First-principles data

Formula  Case  Theory  Remark  Result
ZB AlN containing 16.7% boron and 16.7% lutetium (cation basis)  no applied stress, one SQS realization with cell contents Al32B8Lu8N48  r²SCAN+rVV10  the same calculation in HSE06 missed its lab check  computed band gap (counting any defect levels) 2.34 eV
Al(CH3)3* ⟶ Al(CH3)2* + CH3* on Al/Ir-terminated IrAl(110) with an Cl areal density of 7.8 atoms per nm²  periodic surface cell of 1.02 square nanometres  r²SCAN+rVV10//rev-vdW-DF2  the same calculation in rev-vdW-DF2 missed its lab check on clean surfaces' barriers; the layer rearranges into a higher form than its reference, and a lower one may exist; it may split as it lands; only an estimate, as no saddle converged  activation barrier from the adsorbed reactant 0.43 eV